{"compound": "Rh2AuSn2", "space_group": "P4/mbm, #127", "method": "r2SCAN", "Rh-site field-gradient asymmetry parameter": 0.18, "Vzz at the Au nucleus [×10²¹ V/m²]": 17.5, "Au-site field-gradient asymmetry parameter": 0.00, "magnitude of the Au quadrupole coupling constant [MHz]": 232, "Au NQR frequency ν_NQR (highest line) [MHz]": 116}
{"compound": "Sr6AgAu2N", "space_group": "P21/c", "method": "r2SCAN", "Ag-site field-gradient asymmetry parameter": 0.25, "Vzz at the Au nucleus [×10²¹ V/m²]": 8.57, "Au-site field-gradient asymmetry parameter": 0.74, "magnitude of the Au quadrupole coupling constant [MHz]": 113, "Au NQR frequency ν_NQR (highest line) [MHz]": 61.7}
{"compound": "Sr4MgIn", "space_group": "P4/mmm, #123", "method": "r2SCAN", "Mg-site field-gradient asymmetry parameter": 0.00, "In-site field-gradient asymmetry parameter": 0.00}
{"compound": "PuRhPdAu", "space_group": "Pmmm, #47", "method": "r2SCAN", "Rh-site field-gradient asymmetry parameter": 0.04, "Pd-site field-gradient asymmetry parameter": 0.11}
{"compound": "Li2PtAu5", "space_group": "I4/mmm", "method": "r2SCAN", "Li-site field-gradient asymmetry parameter": 0.09, "Vzz at the Pt nucleus [×10²¹ V/m²]": -9.68, "Pt-site field-gradient asymmetry parameter": 0.00}
{"compound": "CsGdHgSe3", "space_group": "Cmcm, #63", "method": "r2SCAN+rVV10", "Gd-site field-gradient asymmetry parameter": 0.18}
{"compound": "USI3", "space_group": "Imma", "method": "r2SCAN+rVV10", "S-site field-gradient asymmetry parameter": 0.71}
{"compound": "Ni3Ir", "space_group": "P63/mmc, #194", "method": "r2SCAN", "Ni-site field-gradient asymmetry parameter": 0.28, "Vzz at the Ir nucleus [×10²¹ V/m²]": 1.04, "Ir-site field-gradient asymmetry parameter": 0.00}
{"compound": "Cu2Au8Ge", "space_group": "Immm, #71", "method": "r2SCAN", "Ge-site field-gradient asymmetry parameter": 0.11}
{"compound": "LaMg4Pt2", "space_group": "P42/mnm, #136", "method": "r2SCAN", "La-site field-gradient asymmetry parameter": 0.19}
{"compound": "K5AuO2At2", "space_group": "Pbam", "method": "r2SCAN+rVV10", "At-site field-gradient asymmetry parameter": 0.01}
{"compound": "Ba2RhIrSn4", "space_group": "Amm2, #38", "method": "r2SCAN", "Rh-site field-gradient asymmetry parameter": 0.55, "Vzz at the Ir nucleus [×10²¹ V/m²]": -11.4, "Ir-site field-gradient asymmetry parameter": 0.95, "magnitude of the Ir quadrupole coupling constant [MHz]": 225, "Ir NQR frequency ν_NQR (highest line) [MHz]": 129}
{"compound": "BaPd5Au7", "space_group": "Imm2, #44", "method": "r2SCAN", "Ba-site field-gradient asymmetry parameter": 0.17}
{"compound": "FeAu2CrS4", "space_group": "P-3m1, #164", "method": "r2SCAN", "Cr-site field-gradient asymmetry parameter": 0.33}
{"compound": "CoNi3Ir2", "space_group": "Fddd", "method": "r2SCAN", "Co-site field-gradient asymmetry parameter": 0.60, "Vzz at the Ir nucleus [×10²¹ V/m²]": -2.29, "Ir-site field-gradient asymmetry parameter": 0.82}
{"compound": "RhPtGe2", "space_group": "Pmc21", "method": "r2SCAN", "Rh-site field-gradient asymmetry parameter": 0.17, "Vzz at the Pt nucleus [×10²¹ V/m²]": 10.6, "Pt-site field-gradient asymmetry parameter": 0.50}
{"compound": "Ba8RhAu2Sb", "space_group": "P2/m", "method": "r2SCAN", "Rh-site field-gradient asymmetry parameter": 0.03, "Vzz at the Au nucleus [×10²¹ V/m²]": 7.11, "Au-site field-gradient asymmetry parameter": 0.88, "magnitude of the Au quadrupole coupling constant [MHz]": 94.0, "Au NQR frequency ν_NQR (highest line) [MHz]": 52.8}
{"compound": "Mg2RhAu3", "space_group": "Pm", "method": "r2SCAN", "Rh-site field-gradient asymmetry parameter": 0.28}
{"compound": "La5Cu", "space_group": "P4/mmm, #123", "method": "r2SCAN", "Cu-site field-gradient asymmetry parameter": 0.00}